Calculated properties

Within DFT (r2SCAN), the (0001) surface of KBaHg6 in P-6m2 is found to have a H2O adsorption energy using the regularized-restored SCAN (r²SCAN) functional of -0.66 eV.